DFT results

Q: What does DLPNO-CCSD(T)/CBS//B3LYP-D4 plus ωB97M-V/SMD solvation give for the Si-C hydrolysis step in acidic wet etching of low-k OSG (modeled by the Si(OH)F₂-CH₃ cluster) with aqueous H₃O⁺ (microsolvated by 3 extra waters, 1 mol/L etchant, associative route) (remark: this method missed its lab check; probably too high, as the hydronium must stay beside the bond)?
A: The Gibbs free energy of association of the separated reactants into the reactant complex at 25 °C is 33.8 kJ mol⁻¹, the Gibbs free energy of the intermediate (adduct) relative to the separated reactants at 25 °C is 72.1 kJ mol⁻¹, the free energy of the second transition state (Si–C bond breaking, 3 hydrogen transfers) with respect to the isolated reactants at 25 °C is 202.1 kJ mol⁻¹ and the ΔG of the product complex vs. separated reactants (25 °C) is -40.6 kJ mol⁻¹.

Task: estimate the LC-ωPBE-D3(BJ)/SMD//B3LYP-D4 result for the aqueous cleavage of the Ge-O bond of GeH3-OH by H2O2 (keeping its O-O bond) (microsolvated by 3 extra waters, 1 mol/L etchant, associative route) (remark: this method missed its lab check).
Answer: Gibbs free energy of association of the separated reactants into the reactant complex at 25 °C 23.1 kJ mol⁻¹, Gibbs free energy of the first transition state (Ge-O bond formation and 4 H transfers) relative to the separated reactants at 25 °C 90.0 kJ mol⁻¹, Gibbs free energy of the intermediate (adduct) relative to the separated reactants at 25 °C 33.4 kJ mol⁻¹ and ΔG of the product complex vs. separated reactants (25 °C) 28.0 kJ mol⁻¹

Task: estimate the PBE0-D3(BJ)/SMD//B3LYP-D4 result for the aqueous cleavage of the Si-O bond of Si(CH3)3-OSiH3 (a cluster model of a low-k organosilicate) by water (helped by H2SO4) (3 further explicit waters, etchant at 1 mol/L, its parts already together, associative path) (remark: this method missed its lab check).
Answer: Gibbs free energy of association of the separated reactants into the reactant complex at 25 °C 23.9 kJ mol⁻¹, ΔG_TS1 referenced to the separate reactants (Si–O bond making and H transfer, T = 25 °C) 95.3 kJ mol⁻¹, Gibbs free energy of the intermediate (adduct) relative to the separated reactants at 25 °C 89.9 kJ mol⁻¹, free-energy change from the separated reactants to the second transition state (Si–O bond scission accompanied by hydrogen transfer) at 25 °C 90.9 kJ mol⁻¹ and ΔG of the product complex vs. separated reactants (25 °C) 30.2 kJ mol⁻¹

Task: estimate the ωB97M-V/SMD//B3LYP-D4 result for the aqueous cleavage of the P-O bond of PO(OH)2-OPO(OH)2 (a cluster model of phosphosilicate glass) by HF with H3O⁺ (3 extra explicit H2O, [preassociated etchant] = 1 M, associative mechanism) (remark: this method missed its lab check).
Answer: Gibbs free energy of association of the separated reactants into the reactant complex at 25 °C -15.4 kJ mol⁻¹, Gibbs free energy of the first transition state (P-F bond formation and 3 H transfers) relative to the separated reactants at 25 °C 61.8 kJ mol⁻¹, Gibbs free energy of the first intermediate (adduct) relative to the separated reactants at 25 °C 48.8 kJ mol⁻¹, ΔG of the second intermediate vs. separated reactants (adduct, 25 °C) 18.8 kJ mol⁻¹, ΔG(TS3, P–O cleavage + H transfer) vs. separated reactants at 25 °C 28.3 kJ mol⁻¹ and ΔG of the product complex vs. separated reactants (25 °C) -32.2 kJ mol⁻¹

Task: estimate the PBE0-D3(BJ)/SMD//B3LYP-D4 result for Si–O scission in Si(OH)₃-OH by H₂SO₄(aq) (3 extra explicit H2O, [preassociated etchant] = 1 M, associative mechanism) (remark: this method missed its lab check).
Answer: Gibbs free energy of association of the separated reactants into the reactant complex at 25 °C 8.9 kJ mol⁻¹, Gibbs free energy of the first transition state (Si-O bond formation and 2 H transfers) relative to the separated reactants at 25 °C 50.8 kJ mol⁻¹, Gibbs free energy of the first intermediate (adduct) relative to the separated reactants at 25 °C 44.2 kJ mol⁻¹, ΔG of the second intermediate vs. separated reactants (adduct, 25 °C) 45.7 kJ mol⁻¹, ΔG of TS2 vs. separated reactants (Si–O cleavage, 25 °C) 49.8 kJ mol⁻¹ and ΔG of the product complex vs. separated reactants (25 °C) 16.2 kJ mol⁻¹

Task: estimate the LC-ωPBE-D3(BJ)/SMD//B3LYP-D4 result for the aqueous cleavage of the B-O bond of B(OH)2-OSi(OH)3 (a cluster model of borosilicate glass) by HF2⁻ with NH4⁺ (3 extra explicit H2O, [preassociated etchant] = 1 M, associative mechanism) (remark: this method missed its lab check).
Answer: Gibbs free energy of association of the separated reactants into the reactant complex at 25 °C 18.3 kJ mol⁻¹, ΔG‡(TS1) vs. separated reactants (B–F formation, 25 °C) 41.7 kJ mol⁻¹, Gibbs free energy of the first intermediate (adduct) relative to the separated reactants at 25 °C 14.9 kJ mol⁻¹, relative Gibbs energy of TS2 (2 H transfers, 25 °C, separated reactants = 0) 25.4 kJ mol⁻¹, ΔG of the second intermediate vs. separated reactants (adduct, 25 °C) 25.2 kJ mol⁻¹ and ΔG‡ for B-O bond cleavage via TS3 measured from the separated reactants at 25 °C 45.4 kJ mol⁻¹

Task: estimate the ωB97M-V/C-PCM//B3LYP-D4 result for the aqueous cleavage of the Si-O bond of SiH-O at a corner of the cage Si4O6, whose other corners bear H (a cluster model of hydrogen silsesquioxane) by H3PO4 (microsolvated by 3 extra waters, 1 mol/L etchant, associative route) (remark: this method missed its lab check).
Answer: Gibbs free energy of association of the separated reactants into the reactant complex at 25 °C 26.6 kJ mol⁻¹, Gibbs free energy of the intermediate (adduct) relative to the separated reactants at 25 °C 49.2 kJ mol⁻¹, ΔG_TS2 (Si-O breaking + 2 H transfers, T = 25 °C, relative to the free reactants) 49.3 kJ mol⁻¹ and ΔG of the product complex vs. separated reactants (25 °C) -54.4 kJ mol⁻¹

Q: What does LC-ωPBE-D3(BJ)/SMD//B3LYP-D4 give for the aqueous cleavage of the Si-Br bond of Si(SiH3)3-Br (a cluster model of silicon after a halogen's etch) by water (helped by H3PO4) (3 further explicit waters, etchant at 1 mol/L, associative path) (remark: this method missed its lab check)?
A: The Gibbs free energy of association of the separated reactants into the reactant complex at 25 °C is 19.2 kJ mol⁻¹, the Gibbs free energy of the intermediate (adduct) relative to the separated reactants at 25 °C is 25.5 kJ mol⁻¹, the ΔG_TS2 (Si-Br breaking + 2 H transfers, T = 25 °C, relative to the free reactants) is 25.2 kJ mol⁻¹ and the ΔG of the product complex vs. separated reactants (25 °C) is 14.1 kJ mol⁻¹.

Task: estimate the r²SCAN-D4/SMD//B3LYP-D4 result for aqueous-phase scission of the silicon–oxygen bond in Si(OSiH₃)₃-OH (a molecular model for SiO₂) by the HF₂⁻ ion (microsolvated by 3 extra waters, 1 mol/L etchant, associative route) (remark: this method missed its lab check).
Answer: Gibbs free energy of association of the separated reactants into the reactant complex at 25 °C 16.0 kJ mol⁻¹, Gibbs free energy of the first transition state (Si-F bond formation and 2 H transfers) relative to the separated reactants at 25 °C 39.8 kJ mol⁻¹, Gibbs free energy of the first intermediate (adduct) relative to the separated reactants at 25 °C 25.4 kJ mol⁻¹, relative Gibbs energy of TS2 (2 H transfers, 25 °C, separated reactants = 0) 32.0 kJ mol⁻¹, ΔG of the second intermediate vs. separated reactants (adduct, 25 °C) 26.3 kJ mol⁻¹ and ΔG‡ for Si-O bond cleavage via TS3 measured from the separated reactants at 25 °C 43.7 kJ mol⁻¹

Q: What does LC-ωPBE-D3(BJ)/SMD//B3LYP-D4 give for the bond-breaking attack of two HF on the Si–Si bond of the Si model cluster SiH₂(SiH₃)-SiH₃ in water (3 more waters included explicitly, 1 mol dm⁻³ etchant with its components already associated, proceeds directly with no adduct) (remark: this method missed its lab check)?
A: The Gibbs free energy of association of the separated reactants into the reactant complex at 25 °C is 28.8 kJ mol⁻¹, the relative free energy of the TS (Si-F formation, Si-Si cleavage and 5 H transfers, separated reactants = 0, 25 °C) is 135.2 kJ mol⁻¹ and the ΔG of the product complex vs. separated reactants (25 °C) is -35.5 kJ mol⁻¹.

Task: estimate the ωB97M-V/C-PCM//B3LYP-D4 result for the aqueous cleavage of the Si-Ge bond of Si(OSiH3)(GeH3)2-GeH3 (a cluster model of SiGe under its native oxide) by HF (microsolvated by 3 extra waters, 1 mol/L etchant, associative route) (remark: this method missed its lab check).
Answer: Gibbs free energy of association of the separated reactants into the reactant complex at 25 °C 37.3 kJ mol⁻¹, Gibbs free energy of the first transition state (Si-F bond formation and 2 H transfers) relative to the separated reactants at 25 °C 76.9 kJ mol⁻¹, Gibbs free energy of the intermediate (adduct) relative to the separated reactants at 25 °C 79.8 kJ mol⁻¹, free-energy change from the separated reactants to the second transition state (Si–Ge bond scission accompanied by hydrogen transfer) at 25 °C 92.0 kJ mol⁻¹ and ΔG of the product complex vs. separated reactants (25 °C) -44.3 kJ mol⁻¹

Task: estimate the ωB97M-V/SMD//B3LYP-D4 result for the aqueous cleavage of the Si-O bond of Si(CH=CH2)(OH)2-OSiH3 (a cluster model of a low-k film or a silane's monolayer) by HF (microsolvated by 3 extra waters, 1 mol/L etchant, associative route) (remark: this method missed its lab check).
Answer: Gibbs free energy of association of the separated reactants into the reactant complex at 25 °C 19.8 kJ mol⁻¹, Gibbs free energy of the first transition state (Si-F bond formation and 2 H transfers) relative to the separated reactants at 25 °C 53.4 kJ mol⁻¹, Gibbs free energy of the first intermediate (adduct) relative to the separated reactants at 25 °C 47.5 kJ mol⁻¹, ΔG of the second intermediate vs. separated reactants (adduct, 25 °C) 42.3 kJ mol⁻¹ and ΔG of the product complex vs. separated reactants (25 °C) 10.5 kJ mol⁻¹

Q: What does r²SCAN-D4/SMD//B3LYP-D4 give for the aqueous cleavage of the Si-O bond of SiF2-O in the ring SiF2O(SiH2O)2 (a cluster model of strained SiO2) by acid hydrolysis with H3O⁺ (microsolvated by 3 extra waters, 1 mol/L etchant, associative route) (remark: this method missed its lab check; probably too high, as the hydronium must stay beside the bond)?
A: The Gibbs free energy of association of the separated reactants into the reactant complex at 25 °C is 31.9 kJ mol⁻¹, the Gibbs free energy of the first intermediate (adduct) relative to the separated reactants at 25 °C is 63.3 kJ mol⁻¹, the relative Gibbs energy of TS2 (2 H transfers, 25 °C, separated reactants = 0) is 69.7 kJ mol⁻¹, the ΔG of the second intermediate vs. separated reactants (adduct, 25 °C) is 61.2 kJ mol⁻¹ and the ΔG of the product complex vs. separated reactants (25 °C) is 25.2 kJ mol⁻¹.

Task: estimate the ωB97M-V/SMD//B3LYP-D4 result for the aqueous reaction of H₂SO₄ with Si(OH)₃–N(SiH₃)₂ (a molecular model of silicon nitride) to cleave the Si–N linkage (3 extra explicit H2O, [preassociated etchant] = 1 M, associative mechanism) (remark: this method missed its lab check).
Answer: Gibbs free energy of association of the separated reactants into the reactant complex at 25 °C 11.8 kJ mol⁻¹, ΔG_TS1 referenced to the separate reactants (Si–O bond making and H transfer, T = 25 °C) 41.8 kJ mol⁻¹, Gibbs free energy of the intermediate (adduct) relative to the separated reactants at 25 °C 25.1 kJ mol⁻¹, ΔG of TS2 vs. separated reactants (Si–N cleavage, 25 °C) 32.8 kJ mol⁻¹ and ΔG of the product complex vs. separated reactants (25 °C) 2.4 kJ mol⁻¹

Q: What does r²SCAN-D4/SMD//B3LYP-D4 give for Ti-O bond breaking by H₂O₂(aq), without O-O scission, in TiO₂ modeled as a Ti(OH)₂F-OTi(OH)₃ cluster (3 additional explicit water molecules, 1 M etchant, pathway in which the metal first binds the incoming group) (remark: this method missed its lab check; includes the metal's uptake of water; the metal may hold too few waters; forms with a further bridge, which can be much lower, were left out)?
A: The Gibbs free energy of association of the separated reactants into the reactant complex at 25 °C is -2.6 kJ mol⁻¹, the ΔG‡(TS1) vs. separated reactants (Ti–O formation, 25 °C) is 7.5 kJ mol⁻¹, the Gibbs free energy of the first intermediate (bond intact, new non-water ligand on the metal) relative to the separated reactants at 25 °C is -10.0 kJ mol⁻¹, the relative free energy of the second transition structure (H transfer) at 25 °C, with the sum of the isolated reactants set to zero is -7.8 kJ mol⁻¹, the Gibbs free energy of the second intermediate (bond intact, new non-water ligand on the metal) relative to the separated reactants at 25 °C is -16.1 kJ mol⁻¹ and the ΔG of INT3 vs. separated reactants (bond intact, new ligand other than H2O on the metal, 25 °C) is -67.5 kJ mol⁻¹.

Task: estimate the r²SCAN-D4/SMD//B3LYP-D4 result for the aqueous-phase reaction of OH⁻ with Si(OH)₃-SiH₃ (Si cluster model) that breaks the Si-Si bond (microsolvated by 3 extra waters, 1 mol/L etchant, associative route) (remark: this method missed its lab check).
Answer: Gibbs free energy of association of the separated reactants into the reactant complex at 25 °C -21.6 kJ mol⁻¹, ΔG_TS1 referenced to the separate reactants (Si–O bond making and H transfer, T = 25 °C) 27.8 kJ mol⁻¹, Gibbs free energy of the first intermediate (adduct) relative to the separated reactants at 25 °C 13.4 kJ mol⁻¹, free energy of the Si–Si cleavage transition state TS2 at 25 °C relative to the reactants at infinite separation 21.5 kJ mol⁻¹, ΔG(separated reactants → Int2) at 25 °C, with the bond cleaved and a new substituent on the central atom -25.6 kJ mol⁻¹ and free energy of the third activated complex (H transfer) relative to the sum of the individual reactant free energies at 25 °C -26.6 kJ mol⁻¹

Task: estimate the r²SCAN-D4/SMD//B3LYP-D4 result for the aqueous cleavage of the Si-N bond of Si(NH2)3-N(SiH3)2 (a cluster model of silicon nitride) by HF (3 further explicit waters, etchant at 1 mol/L, associative path) (remark: this method missed its lab check).
Answer: Gibbs free energy of association of the separated reactants into the reactant complex at 25 °C -0.8 kJ mol⁻¹, ΔG‡(TS1) vs. separated reactants (Si–F formation, 25 °C) 10.9 kJ mol⁻¹, Gibbs free energy of the first intermediate (adduct) relative to the separated reactants at 25 °C -41.3 kJ mol⁻¹, relative Gibbs energy of TS2 (2 H transfers, 25 °C, separated reactants = 0) -10.1 kJ mol⁻¹, ΔG of the second intermediate vs. separated reactants (adduct, 25 °C) -12.2 kJ mol⁻¹ and ΔG(TS3, Si–O formation) vs. separated reactants at 25 °C 10.9 kJ mol⁻¹

Q: What does ωB97M-V/SMD//B3LYP-D4 give for aqueous-phase oxidation of Si(OH)₂F-H at the Si-H bond by the HO₂⁻ anion (reactants plus 3 explicit H2O, etchant conc. 1 M, multistep oxidative route) (remark: this method missed its lab check)?
A: The Gibbs free energy of association of the separated reactants into the reactant complex at 25 °C is -24.4 kJ mol⁻¹, the ΔG‡(TS1) vs. separated reactants (Si–O formation, 25 °C) is 11.2 kJ mol⁻¹, the Gibbs free energy of the intermediate (adduct) relative to the separated reactants at 25 °C is -26.1 kJ mol⁻¹ and the ΔG of the product complex vs. separated reactants (25 °C) is -464.8 kJ mol⁻¹.

Q: What does ωB97M-V/C-PCM//B3LYP-D4 give for neutral Ge–Sn bond hydrolysis in GeH₃–SnH₃ (GeSn cluster model) in water (model with 3 extra explicit waters, reacting directly in pure water without forming an adduct) (remark: this method missed its lab check)?
A: The Gibbs free energy of association of the separated reactants into the reactant complex at 25 °C is 34.9 kJ mol⁻¹, the ΔG of the intermediate vs. separated reactants (bond broken, new group bound to the center, 25 °C) is 147.1 kJ mol⁻¹, the relative free energy of the second transition structure (H transfer) at 25 °C, with the sum of the isolated reactants set to zero is 142.5 kJ mol⁻¹ and the ΔG of the product complex vs. separated reactants (25 °C) is 58.8 kJ mol⁻¹.

Task: estimate the ωB97M-V/SMD//B3LYP-D4 result for Ge–O scission by 2 HF(aq) in the Ge(OH)₃-OGe(OH)₃ cluster representing GeO₂ (3 extra explicit H2O, [preassociated etchant] = 1 M, associative mechanism) (remark: this method missed its lab check).
Answer: Gibbs free energy of association of the separated reactants into the reactant complex at 25 °C 19.5 kJ mol⁻¹, Gibbs free energy of the first transition state (Ge-F bond formation and 2 H transfers) relative to the separated reactants at 25 °C 35.3 kJ mol⁻¹, Gibbs free energy of the first intermediate (adduct) relative to the separated reactants at 25 °C 15.9 kJ mol⁻¹, ΔG of the second intermediate vs. separated reactants (adduct, 25 °C) 15.0 kJ mol⁻¹, ΔG‡ for Ge-O bond cleavage via TS3 measured from the separated reactants at 25 °C 26.2 kJ mol⁻¹ and ΔG of the product complex vs. separated reactants (25 °C) -2.0 kJ mol⁻¹

Q: What does ωB97M-V/C-PCM//B3LYP-D4 give for the aqueous cleavage of the Ge-O bond of Ge(OGeH3)(OH)2-OGeH3 (a cluster model of GeO2) by HF (3 further explicit waters, etchant at 1 mol/L, associative path) (remark: this method missed its lab check)?
A: The Gibbs free energy of association of the separated reactants into the reactant complex at 25 °C is 19.5 kJ mol⁻¹, the Gibbs free energy of the first transition state (Ge-F bond formation and 2 H transfers) relative to the separated reactants at 25 °C is 46.5 kJ mol⁻¹, the Gibbs free energy of the first intermediate (adduct) relative to the separated reactants at 25 °C is 14.3 kJ mol⁻¹, the relative free energy of the second transition structure (H transfer) at 25 °C, with the sum of the isolated reactants set to zero is 23.8 kJ mol⁻¹, the ΔG of the second intermediate vs. separated reactants (adduct, 25 °C) is -2.5 kJ mol⁻¹ and the ΔG‡ for Ge-O bond cleavage via TS3 measured from the separated reactants at 25 °C is 18.6 kJ mol⁻¹.

Q: What does ωB97M-V/C-PCM//B3LYP-D4 give for the aqueous cleavage of the Si-O bond of Si(OPO(OH)2)(OSiH3)2-OSiH3 (a cluster model of SiO2) by HF2⁻ (microsolvated by 3 extra waters, 1 mol/L etchant, associative route) (remark: this method missed its lab check)?
A: The Gibbs free energy of association of the separated reactants into the reactant complex at 25 °C is -17.6 kJ mol⁻¹, the ΔG_TS1 referenced to the separate reactants (Si–F bond making and H transfer, T = 25 °C) is 12.6 kJ mol⁻¹, the Gibbs free energy of the first intermediate (adduct) relative to the separated reactants at 25 °C is 8.6 kJ mol⁻¹, the relative Gibbs energy of TS2 (2 H transfers, 25 °C, separated reactants = 0) is 10.6 kJ mol⁻¹, the ΔG of the second intermediate vs. separated reactants (adduct, 25 °C) is 9.6 kJ mol⁻¹ and the ΔG‡ for Si-O bond cleavage via TS3 measured from the separated reactants at 25 °C is 10.5 kJ mol⁻¹.

Task: estimate the r²SCAN-D4/SMD//B3LYP-D4 result for the aqueous cleavage of the Si-O bond of Si(OH)2-O in the ring Si(OH)2O(SiH2O)4 (a cluster model of SiO2) by HF with H3O⁺ (3 extra explicit H2O, [preassociated etchant] = 1 M, associative mechanism) (remark: this method missed its lab check).
Answer: Gibbs free energy of association of the separated reactants into the reactant complex at 25 °C 19.6 kJ mol⁻¹, ΔG_TS1 referenced to the separate reactants (Si–F bond making and H transfer, T = 25 °C) 61.3 kJ mol⁻¹, Gibbs free energy of the first intermediate (adduct) relative to the separated reactants at 25 °C 38.9 kJ mol⁻¹, relative free energy of the second transition structure (H transfer) at 25 °C, with the sum of the isolated reactants set to zero 42.3 kJ mol⁻¹, ΔG of the second intermediate vs. separated reactants (adduct, 25 °C) 24.8 kJ mol⁻¹ and ΔG(separated reactants → TS3) at 25 °C with 2 H transfers in TS3 34.3 kJ mol⁻¹

Q: What does LC-ωPBE-D3(BJ)/SMD//B3LYP-D4 give for the hydrolytic cleavage of the Si–H bond in Si(SiH₃)₂F-H (a cluster representing silicon) in liquid water (pure water, 3 explicit water molecules added, via the associative pathway) (remark: this method missed its lab check)?
A: The Gibbs free energy of association of the separated reactants into the reactant complex at 25 °C is 17.1 kJ mol⁻¹, the Gibbs free energy of the intermediate (adduct) relative to the separated reactants at 25 °C is 65.0 kJ mol⁻¹, the Gibbs free energy ΔG at 25 °C of the second transition state, in which the Si–H bond breaks and hydrogen is transferred, referenced to infinitely separated reactants is 73.9 kJ mol⁻¹ and the ΔG of the product complex vs. separated reactants (25 °C) is -60.8 kJ mol⁻¹.

Q: What does ωB97M-V/C-PCM//B3LYP-D4 give for Si–O bond cleavage in Si(CH₃)₃-OSi(OH)₃ (silylated oxide or low-k film cluster model) by HF₂⁻ in aqueous solution (microsolvated by 3 extra waters, 1 mol/L etchant, associative route) (remark: this method missed its lab check)?
A: The Gibbs free energy of association of the separated reactants into the reactant complex at 25 °C is 12.5 kJ mol⁻¹, the Gibbs free energy of the intermediate (adduct) relative to the separated reactants at 25 °C is 89.8 kJ mol⁻¹ and the ΔG of the product complex vs. separated reactants (25 °C) is 22.4 kJ mol⁻¹.

Task: estimate the PBE0-D3(BJ)/SMD//B3LYP-D4 result for the aqueous reaction of H₃PO₄ with Si(NH₂)(OH)₂–NHSiH₃ (a molecular model of silicon nitride) to cleave the Si–N linkage (microsolvated by 3 extra waters, 1 mol/L etchant, associative route) (remark: this method missed its lab check).
Answer: Gibbs free energy of association of the separated reactants into the reactant complex at 25 °C -21.3 kJ mol⁻¹, ΔG‡(TS1) vs. separated reactants (Si–O formation, 25 °C) 8.3 kJ mol⁻¹, Gibbs free energy of the first intermediate (adduct) relative to the separated reactants at 25 °C -36.9 kJ mol⁻¹, relative free energy of the second transition structure (H transfer) at 25 °C, with the sum of the isolated reactants set to zero -15.8 kJ mol⁻¹, ΔG of the second intermediate vs. separated reactants (adduct, 25 °C) -38.2 kJ mol⁻¹ and ΔG‡ for Si-N bond cleavage via TS3 measured from the separated reactants at 25 °C -15.1 kJ mol⁻¹

Task: estimate the r²SCAN-D4/SMD//B3LYP-D4 result for the aqueous cleavage of the Si-N bond of Si(NH2)-NH at a corner of the cage Si4(NH)6, whose other corners bear H (a cluster model of silicon nitride) by acid hydrolysis with H3O⁺ (microsolvated by 3 extra waters, 1 mol/L etchant, associative route) (remark: this method missed its lab check).
Answer: Gibbs free energy of association of the separated reactants into the reactant complex at 25 °C -20.4 kJ mol⁻¹, ΔG‡(TS1) vs. separated reactants (Si–O formation, 25 °C) -3.8 kJ mol⁻¹, Gibbs free energy of the intermediate (adduct) relative to the separated reactants at 25 °C -19.9 kJ mol⁻¹, ΔG of TS2 vs. separated reactants (Si–N cleavage, 25 °C) -16.1 kJ mol⁻¹ and ΔG of the product complex vs. separated reactants (25 °C) -155.5 kJ mol⁻¹

Q: What does r²SCAN-D4/SMD//B3LYP-D4 give for the aqueous cleavage of the Al-N bond of Al(OH)2(H2O)-NHAl(OH)2(H2O) (a cluster model of AlN) by NH3 (3 further explicit waters, etchant at 1 mol/L, a path on which the metal first binds the new group) (remark: this method missed its lab check; includes the metal's uptake of water; the metal may hold too few waters; forms with a further bridge, which can be much lower, were left out)?
A: The Gibbs free energy of association of the separated reactants into the reactant complex at 25 °C is -27.9 kJ mol⁻¹, the ΔG‡(TS1) vs. separated reactants (Al–N formation, 25 °C) is 12.6 kJ mol⁻¹, the relative Gibbs energy ΔG of the intermediate (bond uncleaved, incoming non-water group bound to the metal, 25 °C, separated reactants as zero) is -11.7 kJ mol⁻¹, the ΔG of TS2 vs. separated reactants (Al–N cleavage, 25 °C) is 35.6 kJ mol⁻¹ and the ΔG of the product complex vs. separated reactants (25 °C) is -39.4 kJ mol⁻¹.

Q: What does LC-ωPBE-D3(BJ)/SMD//B3LYP-D4 give for the aqueous cleavage of the In-P bond of In(OH)2(H2O)-PH2 (a cluster model of InP) by water (4 further explicit waters, in pure water, hydrolysis) (remark: this method missed its lab check; includes the metal's uptake of water; the metal may hold too few waters)?
A: The Gibbs free energy of association of the separated reactants into the reactant complex at 25 °C is 2.0 kJ mol⁻¹, the Gibbs energy of the first transition state relative to the separated reactants (3 H transfers, 25 °C) is 73.6 kJ/mol, the ΔG of INT relative to isolated reactants at 25 °C (bond uncleaved, no new non-water ligand on the metal) is 24.4 kJ mol⁻¹ and the ΔG of the product complex vs. separated reactants (25 °C) is 20.4 kJ mol⁻¹.

Task: estimate the r²SCAN-D4/SMD//B3LYP-D4 result for the Si(NH₂)₂F-NHSiH₃ + H2O reaction in aqueous solution (Si–N cleavage, silicon nitride cluster model) (1 further explicit water, in pure water, associative path) (remark: this method missed its lab check).
Answer: Gibbs free energy of association of the separated reactants into the reactant complex at 25 °C 12.5 kJ mol⁻¹, Gibbs free energy of the first transition state (Si-O bond formation and 2 H transfers) relative to the separated reactants at 25 °C 55.2 kJ mol⁻¹, Gibbs free energy of the first intermediate (adduct) relative to the separated reactants at 25 °C -34.8 kJ mol⁻¹, ΔG of the second intermediate vs. separated reactants (adduct, 25 °C) 25.7 kJ mol⁻¹, Int3 adduct free energy vs. free reactants (25 °C) 13.2 kJ mol⁻¹ and Gibbs free energy of the fourth transition state (Si-N bond cleavage) relative to the separated reactants at 25 °C 22.2 kJ mol⁻¹

Q: What does PBE0-D3(BJ)/SMD//B3LYP-D4 give for the aqueous cleavage of the Si-N bond of Si(NH2)3-NH2 (a cluster model of silicon nitride) by acetic acid (microsolvated by 3 extra waters, 1 mol/L etchant, associative route) (remark: this method missed its lab check)?
A: The Gibbs free energy of association of the separated reactants into the reactant complex at 25 °C is -5.4 kJ mol⁻¹, the ΔG‡(TS1) vs. separated reactants (Si–O formation, 25 °C) is 16.3 kJ mol⁻¹, the Gibbs free energy of the intermediate (adduct) relative to the separated reactants at 25 °C is -16.3 kJ mol⁻¹, the ΔG of TS2 vs. separated reactants (Si–N cleavage, 25 °C) is 7.4 kJ mol⁻¹ and the ΔG of the product complex vs. separated reactants (25 °C) is -62.1 kJ mol⁻¹.

Q: What does ωB97M-V/C-PCM//B3LYP-D4 give for silicon–hydrogen bond cleavage by the OH⁻ ion in water for silicon modeled as a SiH(SiH₃)₂-H cluster (microsolvated by 2 extra waters, 1 mol/L etchant, associative route) (remark: this method missed its lab check)?
A: The Gibbs free energy of association of the separated reactants into the reactant complex at 25 °C is 37.1 kJ mol⁻¹, the ΔG‡(TS1) vs. separated reactants (Si–O formation, 25 °C) is 27.5 kJ mol⁻¹, the Gibbs free energy of the first intermediate (adduct) relative to the separated reactants at 25 °C is 10.4 kJ mol⁻¹, the ΔG(separated reactants → Int2) at 25 °C, with the bond cleaved and a new substituent on the central atom is 41.1 kJ mol⁻¹ and the ΔG of the product complex vs. separated reactants (25 °C) is -66.0 kJ mol⁻¹.